r2SCAN meta-GGA gives Ba2Sr2NiFeMo2O12 (space group Pmmm) a ΔE<sub>f</sub> of -2.54 eV atom⁻¹.
r2SCAN+rVV10 gives RbZr<sub>8</sub>Cl<sub>8</sub> (space group R-3m, no. 166) a ΔE<sub>f</sub> of -1.53 eV atom⁻¹.
r2SCAN meta-GGA gives Dy2Ru2GaSi3 (space group P21/m) a ΔE<sub>f</sub> of -0.88 eV atom⁻¹.
r2SCAN+rVV10 gives CsMg<sub>5</sub>H<sub>11</sub> (space group P-42<sub>1</sub>m, no. 113) a ΔE<sub>f</sub> of -0.26 eV atom⁻¹.
r2SCAN meta-GGA predicts that Sc<sub>10</sub>Pt<sub>4</sub>Cu<sub>3</sub>Ag<sub>3</sub>Sn<sub>6</sub>Sb<sub>4</sub> (space group P2, no. 3) has a ΔE<sub>f</sub> of -0.84 eV atom⁻¹.
OFR2 predicts that hcp nickel (space group P6<sub>3</sub>/mmc, no. 194) has a ΔE<sub>f</sub> of 0.04 eV atom⁻¹.
r2SCAN+rVV10 predicts that lead sulfide (space group P4/mnc, no. 128) has a ΔE<sub>f</sub> of -0.60 eV atom⁻¹. Measurements on PbS (Fm-3m) find a formation enthalpy of -100.4 kJ/mol (298 K).
HSE06 hybrid DFT predicts that KCuThSeS<sub>2</sub> (space group Cmcm, no. 63) has a ΔE<sub>f</sub> of -1.61 eV atom⁻¹.
r2SCAN+U gives CuMg<sub>4</sub>O<sub>5</sub> (space group C2, no. 5) a ΔE<sub>f</sub> of -2.58 eV atom⁻¹.
r2SCAN meta-GGA gives zirconia (space group Pbca, no. 61) a ΔE<sub>f</sub> of -3.74 eV atom⁻¹. When ZrO2 (baddeleyite, P21/c) is measured, the formation enthalpy is -1097.5 kJ/mol (298 K).
r2SCAN meta-GGA gives CuAu-ordered GaAlAs2 (space group P-4m2) a ΔE<sub>f</sub> of -0.54 eV atom⁻¹.
r2SCAN+rVV10 predicts that Sr<sub>2</sub>Ag<sub>2</sub>SeSF<sub>2</sub> (space group R3m, no. 160) has a ΔE<sub>f</sub> of -2.22 eV atom⁻¹.
r2SCAN meta-GGA predicts that SrCN2 (space group R-3c) (no spin) has a ΔE<sub>f</sub> of -0.90 eV atom⁻¹. When SrCN2 (phase not stated) is measured, the formation enthalpy is -72.5 kcal/mol (298 K).
B3LYP gives LaCu<sub>16</sub>Zn<sub>7</sub>AlGe<sub>7</sub>S<sub>32</sub> (space group Cm, no. 8) a ΔE<sub>f</sub> of -0.67 eV atom⁻¹.
r2SCAN+rVV10 predicts that Ta<sub>2</sub>VTe<sub>2</sub> (space group I4/mmm, no. 139) has a ΔE<sub>f</sub> of -0.26 eV atom⁻¹.
HSEsol gives CdIn<sub>32</sub>Sn<sub>8</sub>S<sub>31</sub> (space group P1, no. 1) a ΔE<sub>f</sub> of -0.56 eV atom⁻¹.
r2SCAN meta-GGA predicts that RbHf<sub>7</sub>Nb<sub>2</sub>N<sub>10</sub> (space group R-3m, no. 166) has a ΔE<sub>f</sub> of -1.62 eV atom⁻¹.
r2SCAN meta-GGA gives Ba<sub>2</sub>Pd<sub>3</sub>PtTl<sub>2</sub>In<sub>2</sub> (space group P-4m2, no. 115) a ΔE<sub>f</sub> of -0.62 eV atom⁻¹.
r2SCAN+rVV10 gives niobium diselenide (space group Pm, no. 6) a ΔE<sub>f</sub> of -0.89 eV atom⁻¹.
r2SCAN meta-GGA gives KB<sub>4</sub>O<sub>6</sub> (space group P-3, no. 147) a ΔE<sub>f</sub> of -2.42 eV atom⁻¹.
r2SCAN meta-GGA gives Pb<sub>2</sub>Cu<sub>2</sub>S<sub>2</sub>F<sub>3</sub> (space group P4/nmm, no. 129) a ΔE<sub>f</sub> of -1.39 eV atom⁻¹.
r2SCAN meta-GGA gives Ba<sub>23</sub>Pb(BO<sub>3</sub>)<sub>8</sub>P<sub>8</sub> (space group P3m1, no. 156) a ΔE<sub>f</sub> of -2.45 eV atom⁻¹.
r2SCAN meta-GGA predicts that Rb<sub>2</sub>CaSiO<sub>4</sub> (space group Pca2<sub>1</sub>, no. 29) has a ΔE<sub>f</sub> of -2.67 eV atom⁻¹.
r2SCAN+D4 gives PtTe<sub>5</sub> (space group P-3m1, no. 164) a ΔE<sub>f</sub> of -0.15 eV atom⁻¹.
r2SCAN+rVV10 gives Cs<sub>5</sub>Ba<sub>4</sub>Nb<sub>4</sub>O<sub>16</sub> (space group Cmmm, no. 65) a ΔE<sub>f</sub> of -2.78 eV atom⁻¹.
r2SCAN meta-GGA gives rocksalt-derived Mg<sub>2</sub>NbN<sub>3</sub> (space group C2/m, no. 12) a ΔE<sub>f</sub> of -1.22 eV atom⁻¹.
r2SCAN+rVV10 gives Ca<sub>2</sub>Sc<sub>2</sub>O<sub>5</sub> (space group R-3m, no. 166) a ΔE<sub>f</sub> of -3.57 eV atom⁻¹.
r2SCAN meta-GGA gives pyrochlore Pb<sub>2</sub>Ru<sub>2</sub>O<sub>7</sub> a ΔE<sub>f</sub> of -1.19 eV atom⁻¹.
r2SCAN meta-GGA predicts that ZnHfZrN<sub>3</sub> (space group R3m, no. 160) has a ΔE<sub>f</sub> of -1.39 eV atom⁻¹.
r2SCAN meta-GGA gives NiRh (space group I4<sub>1</sub>/amd, no. 141) a ΔE<sub>f</sub> of 0.03 eV atom⁻¹.
HSE06 hybrid DFT predicts that Ba<sub>2</sub>GaTaO<sub>6</sub> (space group Fm-3m, no. 225) has a ΔE<sub>f</sub> of -2.83 eV atom⁻¹.
r2SCAN meta-GGA gives Mn4MoN5 (space group P63/mmc) a ΔE<sub>f</sub> of -0.60 eV atom⁻¹.